Relaxed structures from a DFT study of interstitial Ga at the Frank partial of interstitial type in Si (Fd-3m)

They can include metastable forms and reference structures, such as a clean host or a free molecule. Learned potentials proposed many of the starting structures, and made any amorphous part.

The defect in the dipole's cell (GaSi624, charge -2, net moment 1 μB), relaxed in r2SCAN:
625
Lattice="20.0514 -20.3168 -0.0005 20.2121 20.3168 -0.0013 0 0 15.3992" pbc="T T T"
Si 25.35 -12.415 0.02
Si 18.637 -9.761 0.021
Si 14.137 -9.109 0.008
Si 20.885 -9.029 0.038
Si 14.146 -6.729 0.044
Si 28.113 3.291 0.048
Si 25.584 6.801 0.033
Si 18.811 9.022 0.036
Si 25.598 9.193 -0.001
Si 21.06 9.773 0.015
Si 14.335 12.397 0.018
Si 25.365 -10.077 0.055
Si 27.652 -9.559 0.099
Si 27.645 -7.185 0.109
Si 20.909 -6.682 0.076
Si 29.923 -6.647 0.102
Si 23.185 -6.02 0.094
Si 16.381 -5.877 0.067
Si 29.93 -4.282 0.122
Si 23.227 -3.653 0.125
Si 16.396 -3.502 0.116
Si 25.507 -2.982 0.146
Si 11.807 -2.797 0.121
Si 18.674 -2.732 0.123
Si 21.066 2.748 0.118
Si 23.347 3.53 0.104
Si 16.469 3.604 0.135
Si 23.354 5.913 0.058
Si 16.511 5.979 0.095
Si 9.783 6.547 0.129
Si 18.791 6.669 0.073
Si 12.051 7.122 0.114
Si 12.049 9.498 0.094
Si 14.328 10.051 0.055
Si 18.727 -0.361 0.185
Si 21.004 0.375 0.18
Si 14.18 2.892 0.164
Si 9.761 4.155 0.175
Si 25.49 -0.576 0.258
Si 14.185 0.476 0.278
Si 27.81 -0.499 0.445
Si 11.922 -0.289 0.427
Si 29.278 1.302 0.476
Si 8.29 -1.332 1.473
Si 6.001 -1.132 1.598
Si 33.435 1.186 1.578
Si 35.735 -1.906 1.731
Si 33.602 -1.074 1.672
Si 5.94 1.128 1.654
Si 3.827 1.952 1.741
Si 37.769 1.981 1.74
Si 22.063 18.352 1.734
Si 19.708 -19.145 1.755
Si 17.545 -15.992 1.845
Si 6.39 -4.754 1.843
Si 8.51 -3.623 1.845
Si 22.125 16.011 1.836
Si 19.913 19.161 1.754
Si 24.112 -16.068 1.872
Si 19.741 -15.207 1.86
Si 26.441 -13.265 1.944
Si 13.102 -13.113 1.893
Si 19.742 -12.876 1.902
Si 15.281 -12.18 1.904
Si 21.978 -12.158 1.922
Si 15.28 -9.829 1.936
Si 10.814 -9.532 1.902
Si 10.865 -7.162 1.895
Si 33.306 -4.727 1.892
Si 35.594 -4.22 1.864
Si 31.158 1.596 1.878
Si 6.359 4.729 1.9
Si 33.364 4.893 1.886
Si 28.856 7.273 1.904
Si 22.212 9.034 1.942
Si 28.893 9.639 1.904
Si 24.439 9.898 1.923
Si 17.707 12.157 1.916
Si 24.443 12.256 1.886
Si 19.942 12.888 1.896
Si 26.625 13.238 1.869
Si 13.247 13.258 1.94
Si 19.928 15.221 1.853
Si 28.744 -10.466 2.028
Si 22.001 -9.825 1.961
Si 24.277 -9.213 1.984
Si 17.508 -8.997 1.952
Si 31.008 -7.545 2.03
Si 24.301 -6.856 2.018
Si 17.526 -6.638 1.99
Si 26.579 -6.248 2.041
Si 12.984 -6.002 1.976
Si 19.788 -5.878 2.005
Si 12.978 -3.574 2.038
Si 19.827 -3.513 2.044
Si 15.239 -2.724 2.049
Si 24.532 2.743 2.01
Si 19.909 3.529 2.039
Si 26.794 3.654 2.008
Si 31.23 3.892 1.985
Si 19.937 5.893 2
Si 26.742 6.082 1.97
Si 13.121 6.194 2.043
Si 22.201 6.669 1.98
Si 15.4 6.822 2.017
Si 8.696 7.476 2.04
Si 15.419 9.186 1.981
Si 17.694 9.82 1.957
Si 10.965 10.405 2.024
Si 26.636 -3.854 2.064
Si 28.961 -3.415 2.146
Si 22.117 -2.796 2.054
Si 22.154 -0.413 2.106
Si 17.585 0.425 2.118
Si 17.618 2.8 2.061
Si 10.799 3.15 2.135
Si 13.081 3.791 2.079
Si 15.318 -0.333 2.175
Si 24.427 0.34 2.153
Si 10.877 0.717 2.428
Ga 28.856 -1.072 2.588
Si 8.82 -0.064 3.335
Si 5.019 -1.92 3.545
Si 34.548 1.949 3.506
Si 2.861 -1.157 3.648
Si 30.841 0.052 3.572
Si 36.719 1.185 3.636
Si 7.143 1.596 3.574
Si 20.733 -18.345 3.681
Si 32.538 -1.571 3.661
Si 36.782 -1.132 3.655
Si 2.821 1.155 3.664
Si 18.878 18.365 3.673
Si 20.82 -16.004 3.779
Si 23.039 -15.271 3.8
Si 16.472 -15.218 3.787
Si 23.072 -12.959 3.843
Si 16.428 -12.892 3.822
Si 18.642 -12.093 3.834
Si 11.955 -10.184 3.834
Si 7.583 -7.676 3.805
Si 9.714 -6.513 3.811
Si 5.183 -4.208 3.759
Si 9.736 -4.131 3.794
Si 32.243 -3.872 3.828
Si 7.446 3.876 3.821
Si 34.52 4.244 3.787
Si 32.12 7.778 3.82
Si 27.746 10.284 3.831
Si 21.059 12.115 3.823
Si 23.272 12.926 3.808
Si 16.612 12.966 3.834
Si 23.226 15.248 3.766
Si 16.627 15.284 3.787
Si 18.844 16.019 3.771
Si 25.354 -12.41 3.87
Si 25.372 -10.071 3.907
Si 18.649 -9.751 3.873
Si 27.658 -9.549 3.95
Si 14.116 -9.13 3.864
Si 20.899 -9.011 3.889
Si 14.138 -6.742 3.9
Si 20.929 -6.658 3.926
Si 23.209 -5.977 3.942
Si 16.374 -5.883 3.919
Si 27.932 2.829 3.945
Si 23.361 3.522 3.939
Si 29.933 4.297 3.87
Si 23.356 5.909 3.905
Si 16.512 5.978 3.944
Si 18.791 6.669 3.921
Si 29.971 6.659 3.855
Si 25.58 6.809 3.891
Si 18.811 9.021 3.883
Si 25.595 9.198 3.856
Si 12.05 9.497 3.948
Si 21.06 9.772 3.863
Si 14.33 10.05 3.903
Si 14.336 12.395 3.865
Si 27.665 -7.173 3.962
Si 29.951 -6.668 4.006
Si 29.963 -4.31 4.049
Si 23.267 -3.597 3.975
Si 16.393 -3.505 3.967
Si 25.558 -2.887 3.989
Si 11.806 -2.796 3.972
Si 18.672 -2.733 3.972
Si 18.729 -0.362 4.032
Si 21.008 0.373 4.025
Si 21.073 2.747 3.961
Si 14.181 2.891 4.013
Si 16.469 3.603 3.983
Si 9.761 4.154 4.026
Si 9.784 6.546 3.979
Si 12.052 7.122 3.965
Si 25.55 -0.455 4.113
Si 14.183 0.475 4.127
Si 11.921 -0.289 4.277
Si 27.819 0.292 4.259
Si 8.286 -1.33 5.324
Si 5.997 -1.131 5.448
Si 31.403 1.374 5.434
Si 5.938 1.129 5.503
Si 33.685 1.17 5.48
Si 19.702 -19.144 5.594
Si 35.85 -1.943 5.615
Si 33.755 -1.095 5.564
Si 3.825 1.952 5.59
Si 37.762 1.984 5.572
Si 22.056 18.355 5.578
Si 19.903 19.161 5.596
Si 24.113 -16.068 5.721
Si 17.56 -15.99 5.701
Si 19.754 -15.203 5.713
Si 13.077 -13.179 5.733
Si 15.26 -12.211 5.749
Si 10.865 -7.164 5.746
Si 6.389 -4.75 5.695
Si 33.332 -4.739 5.742
Si 35.624 -4.245 5.722
Si 8.509 -3.62 5.696
Si 31.186 3.684 5.72
Si 6.359 4.729 5.749
Si 33.304 4.81 5.71
Si 24.441 12.257 5.739
Si 19.942 12.887 5.743
Si 26.622 13.243 5.724
Si 19.929 15.22 5.7
Si 22.123 16.014 5.683
Si 26.442 -13.265 5.794
Si 19.752 -12.871 5.753
Si 21.987 -12.148 5.771
Si 15.27 -9.853 5.783
Si 22.012 -9.813 5.81
Si 10.803 -9.532 5.756
Si 24.289 -9.192 5.831
Si 17.5 -9.008 5.8
Si 17.522 -6.646 5.838
Si 12.98 -6.002 5.827
Si 19.936 5.892 5.848
Si 26.73 6.051 5.817
Si 22.2 6.665 5.828
Si 28.815 7.28 5.775
Si 22.211 9.031 5.791
Si 15.421 9.185 5.83
Si 28.885 9.642 5.765
Si 17.695 9.82 5.805
Si 24.436 9.899 5.777
Si 17.708 12.158 5.762
Si 13.259 13.248 5.796
Si 28.748 -10.465 5.877
Si 31.023 -7.567 5.905
Si 24.316 -6.828 5.862
Si 26.598 -6.215 5.882
Si 19.785 -5.88 5.853
Si 26.636 -3.803 5.909
Si 12.977 -3.574 5.888
Si 19.823 -3.517 5.891
Si 28.916 -3.174 5.946
Si 22.112 -2.793 5.901
Si 15.236 -2.724 5.898
Si 24.49 2.739 5.885
Si 17.619 2.8 5.908
Si 19.911 3.528 5.884
Si 26.746 3.605 5.858
Si 13.083 3.788 5.929
Si 13.123 6.189 5.891
Si 15.402 6.821 5.866
Si 8.697 7.477 5.889
Si 10.973 10.389 5.89
Si 22.133 -0.416 5.964
Si 15.317 -0.333 6.023
Si 24.396 0.341 6.002
Si 17.582 0.425 5.964
Si 10.8 3.149 5.984
Si 28.825 -0.718 6.242
Si 10.877 0.717 6.278
Si 8.818 -0.061 7.185
Si 30.84 0.082 7.243
Si 5.011 -1.916 7.394
Si 7.137 1.595 7.425
Si 34.662 1.958 7.421
Si 20.726 -18.344 7.527
Si 32.522 -1.576 7.463
Si 2.85 -1.157 7.499
Si 36.84 -1.136 7.537
Si 2.815 1.155 7.511
Si 36.807 1.179 7.515
Si 18.921 18.357 7.545
Si 20.828 -16.003 7.631
Si 23.045 -15.269 7.65
Si 16.463 -15.215 7.628
Si 5.179 -4.202 7.608
Si 9.738 -4.13 7.644
Si 34.508 4.249 7.622
Si 16.644 15.271 7.648
Si 23.223 15.253 7.614
Si 18.858 16.013 7.627
Si 23.077 -12.956 7.692
Si 16.428 -12.892 7.666
Si 25.358 -12.404 7.718
Si 18.642 -12.093 7.68
Si 11.952 -10.205 7.675
Si 18.648 -9.752 7.72
Si 14.11 -9.141 7.708
Si 20.898 -9.011 7.737
Si 7.582 -7.674 7.657
Si 14.136 -6.75 7.745
Si 9.712 -6.512 7.659
Si 32.25 -3.873 7.661
Si 7.444 3.875 7.671
Si 29.958 4.194 7.658
Si 29.982 6.585 7.664
Si 25.573 6.788 7.738
Si 32.111 7.75 7.655
Si 18.811 9.021 7.733
Si 25.594 9.185 7.703
Si 21.059 9.772 7.712
Si 27.736 10.286 7.683
Si 21.057 12.115 7.673
Si 14.346 12.39 7.718
Si 23.267 12.932 7.655
Si 16.622 12.955 7.691
Si 25.376 -10.062 7.753
Si 27.663 -9.539 7.794
Si 27.661 -7.157 7.804
Si 20.926 -6.661 7.773
Si 29.929 -6.586 7.814
Si 23.206 -5.979 7.789
Si 16.37 -5.887 7.766
Si 29.94 -4.184 7.841
Si 23.25 -3.603 7.824
Si 16.389 -3.509 7.814
Si 25.536 -2.899 7.843
Si 11.806 -2.794 7.822
Si 18.666 -2.736 7.819
Si 21.054 2.746 7.818
Si 27.903 2.818 7.801
Si 23.332 3.524 7.804
Si 16.473 3.603 7.833
Si 23.344 5.906 7.761
Si 16.513 5.978 7.794
Si 9.784 6.542 7.828
Si 18.792 6.668 7.772
Si 12.056 7.106 7.817
Si 12.058 9.475 7.799
Si 14.333 10.044 7.755
Si 18.713 -0.365 7.883
Si 20.983 0.373 7.875
Si 14.184 2.891 7.863
Si 9.76 4.151 7.875
Si 25.52 -0.475 7.955
Si 14.185 0.476 7.977
Si 11.922 -0.288 8.126
Si 27.784 0.281 8.094
Si 8.283 -1.328 9.171
Si 31.375 1.377 9.175
Si 5.994 -1.13 9.297
Si 33.661 1.161 9.311
Si 33.708 -1.104 9.398
Si 5.931 1.129 9.355
Si 3.815 1.951 9.441
Si 22.069 18.353 9.444
Si 19.735 -19.145 9.462
Si 17.559 -15.988 9.543
Si 6.386 -4.745 9.543
Si 8.508 -3.618 9.543
Si 35.818 -1.94 9.453
Si 37.805 1.986 9.451
Si 22.128 16.012 9.538
Si 19.92 19.16 9.47
Si 24.112 -16.069 9.572
Si 19.753 -15.202 9.558
Si 26.441 -13.266 9.641
Si 13.074 -13.182 9.573
Si 19.752 -12.871 9.599
Si 15.258 -12.213 9.592
Si 21.987 -12.15 9.619
Si 15.268 -9.855 9.628
Si 10.804 -9.542 9.595
Si 17.498 -9.011 9.647
Si 10.866 -7.17 9.589
Si 33.327 -4.737 9.59
Si 35.621 -4.246 9.567
Si 31.186 3.675 9.555
Si 6.358 4.728 9.599
Si 33.302 4.808 9.55
Si 28.833 7.237 9.594
Si 22.208 9.034 9.642
Si 28.894 9.612 9.593
Si 24.43 9.905 9.616
Si 17.712 12.153 9.619
Si 24.438 12.262 9.582
Si 19.945 12.885 9.597
Si 13.256 13.25 9.639
Si 26.617 13.25 9.569
Si 19.935 15.217 9.556
Si 28.745 -10.467 9.721
Si 22.009 -9.816 9.658
Si 24.286 -9.197 9.679
Si 31.014 -7.552 9.705
Si 24.308 -6.834 9.71
Si 17.518 -6.65 9.686
Si 26.591 -6.226 9.731
Si 12.98 -6.005 9.672
Si 19.78 -5.884 9.701
Si 12.978 -3.575 9.735
Si 19.814 -3.521 9.74
Si 15.236 -2.725 9.747
Si 24.482 2.734 9.738
Si 19.909 3.528 9.745
Si 26.739 3.597 9.721
Si 19.934 5.893 9.702
Si 26.73 6.042 9.665
Si 13.124 6.185 9.745
Si 22.196 6.668 9.683
Si 15.402 6.819 9.717
Si 8.696 7.475 9.736
Si 15.423 9.182 9.682
Si 17.697 9.816 9.658
Si 10.968 10.397 9.712
Si 26.624 -3.818 9.757
Si 28.905 -3.184 9.797
Si 22.1 -2.799 9.751
Si 22.115 -0.421 9.803
Si 24.372 0.334 9.845
Si 17.58 0.425 9.819
Si 17.618 2.8 9.764
Si 10.799 3.148 9.834
Si 13.083 3.786 9.781
Si 15.315 -0.334 9.875
Si 28.8 -0.731 10.088
Si 10.877 0.717 10.127
Si 8.818 -0.062 11.033
Si 30.83 0.11 11.007
Si 5.021 -1.917 11.25
Si 32.482 -1.574 11.306
Si 7.139 1.596 11.272
Si 34.631 1.954 11.26
Si 20.732 -18.345 11.399
Si 2.864 -1.155 11.357
Si 36.796 -1.139 11.388
Si 2.821 1.156 11.374
Si 36.781 1.177 11.358
Si 18.889 18.359 11.397
Si 20.819 -16.004 11.482
Si 23.039 -15.273 11.5
Si 16.467 -15.216 11.471
Si 23.07 -12.962 11.542
Si 16.428 -12.893 11.51
Si 18.64 -12.096 11.527
Si 11.955 -10.199 11.517
Si 7.584 -7.676 11.493
Si 9.714 -6.511 11.499
Si 5.182 -4.204 11.461
Si 9.737 -4.129 11.489
Si 32.236 -3.88 11.507
Si 7.445 3.876 11.52
Si 29.97 4.194 11.505
Si 34.513 4.25 11.46
Si 29.992 6.587 11.503
Si 32.118 7.756 11.497
Si 25.591 9.205 11.539
Si 27.745 10.283 11.51
Si 21.059 12.115 11.526
Si 23.271 12.927 11.508
Si 16.616 12.958 11.54
Si 23.226 15.249 11.469
Si 16.639 15.274 11.496
Si 18.853 16.014 11.475
Si 25.352 -12.414 11.567
Si 25.366 -10.075 11.601
Si 18.644 -9.756 11.567
Si 27.654 -9.558 11.641
Si 14.113 -9.138 11.554
Si 20.893 -9.019 11.585
Si 27.648 -7.184 11.649
Si 14.137 -6.748 11.592
Si 20.917 -6.669 11.622
Si 29.928 -6.654 11.631
Si 23.194 -5.995 11.639
Si 16.372 -5.886 11.615
Si 29.94 -4.289 11.637
Si 23.351 5.912 11.611
Si 16.511 5.978 11.646
Si 18.791 6.669 11.625
Si 25.571 6.819 11.571
Si 18.811 9.022 11.587
Si 12.05 9.494 11.64
Si 21.059 9.773 11.565
Si 14.33 10.047 11.603
Si 14.339 12.392 11.566
Si 23.234 -3.62 11.672
Si 16.39 -3.508 11.664
Si 25.518 -2.933 11.694
Si 11.807 -2.795 11.669
Si 18.668 -2.736 11.671
Si 18.722 -0.364 11.735
Si 20.997 0.372 11.732
Si 21.069 2.747 11.676
Si 27.914 2.805 11.651
Si 14.181 2.89 11.715
Si 23.355 3.526 11.669
Si 16.468 3.603 11.685
Si 9.761 4.153 11.724
Si 9.783 6.546 11.677
Si 12.052 7.119 11.662
Si 25.471 -0.506 11.787
Si 14.184 0.475 11.828
Si 27.707 0.231 11.915
Si 11.921 -0.289 11.976
Si 8.291 -1.33 13.022
Si 31.354 1.402 12.96
Si 6.004 -1.131 13.15
Si 5.942 1.129 13.207
Si 33.633 1.162 13.152
Si 19.7 -19.144 13.317
Si 35.768 -1.931 13.311
Si 33.643 -1.101 13.262
Si 3.83 1.952 13.295
Si 37.758 1.982 13.31
Si 22.061 18.354 13.289
Si 19.909 19.161 13.313
Si 24.111 -16.067 13.422
Si 17.542 -15.991 13.397
Si 19.74 -15.21 13.411
Si 13.087 -13.165 13.414
Si 15.269 -12.205 13.438
Si 10.811 -9.529 13.439
Si 10.864 -7.161 13.434
Si 6.391 -4.754 13.393
Si 33.321 -4.737 13.436
Si 35.612 -4.241 13.414
Si 8.511 -3.622 13.393
Si 31.211 3.706 13.409
Si 6.358 4.729 13.449
Si 33.322 4.823 13.388
Si 28.855 7.269 13.433
Si 28.893 9.636 13.433
Si 24.443 12.256 13.436
Si 19.942 12.887 13.447
Si 26.626 13.238 13.417
Si 19.929 15.22 13.407
Si 22.124 16.012 13.387
Si 26.44 -13.266 13.492
Si 19.738 -12.88 13.451
Si 21.973 -12.165 13.469
Si 15.273 -9.847 13.475
Si 21.992 -9.835 13.508
Si 24.265 -9.228 13.529
Si 17.502 -9.008 13.495
Si 17.521 -6.646 13.536
Si 12.983 -6.002 13.52
Si 26.778 3.682 13.53
Si 26.734 6.098 13.49
Si 22.199 6.671 13.531
Si 22.212 9.035 13.492
Si 15.419 9.186 13.532
Si 17.694 9.821 13.509
Si 24.438 9.898 13.47
Si 17.707 12.158 13.47
Si 13.249 13.25 13.488
Si 28.742 -10.466 13.573
Si 31.008 -7.55 13.563
Si 24.277 -6.877 13.56
Si 26.552 -6.291 13.581
Si 19.784 -5.883 13.552
Si 26.574 -3.911 13.6
Si 12.978 -3.573 13.584
Si 19.82 -3.518 13.591
Si 28.868 -3.407 13.563
Si 22.108 -2.8 13.607
Si 15.238 -2.724 13.598
Si 24.528 2.744 13.604
Si 17.616 2.8 13.612
Si 19.907 3.529 13.592
Si 13.081 3.791 13.629
Si 19.936 5.893 13.552
Si 13.12 6.194 13.592
Si 15.4 6.822 13.567
Si 8.695 7.476 13.587
Si 10.965 10.4 13.566
Si 28.679 -1.067 13.732
Si 22.141 -0.417 13.662
Si 15.317 -0.334 13.725
Si 24.411 0.334 13.714
Si 17.583 0.425 13.668
Si 10.799 3.15 13.684
Si 10.879 0.717 13.977
Si 30.602 -0.091 14.52
Si 8.823 -0.064 14.885
Si 5.021 -1.92 15.096
Si 7.146 1.596 15.125
Si 34.55 1.955 15.126
Si 20.732 -18.346 15.237
Si 32.375 -1.564 15.158
Si 2.863 -1.158 15.201
Si 36.791 -1.132 15.226
Si 2.821 1.154 15.217
Si 36.719 1.183 15.221
Si 18.884 18.363 15.239
Si 20.818 -16.005 15.331
Si 16.448 -15.219 15.328
Si 7.586 -7.682 15.348
Si 5.183 -4.208 15.308
Si 9.737 -4.133 15.341
Si 32.222 -3.883 15.348
Si 34.485 4.254 15.324
Si 23.226 15.248 15.316
Si 16.626 15.285 15.35
Si 18.844 16.018 15.325
Si 23.038 -15.273 15.35
Si 23.068 -12.962 15.392
Si 16.416 -12.895 15.367
Si 18.631 -12.101 15.38
Si 11.981 -10.137 15.369
Si 9.717 -6.517 15.354
Si 7.445 3.877 15.371
Si 30.144 4.459 15.385
Si 30.076 6.771 15.358
Si 32.191 7.845 15.351
Si 27.751 10.274 15.368
Si 21.058 12.116 15.375
Si 23.272 12.927 15.357
Si 16.612 12.967 15.391
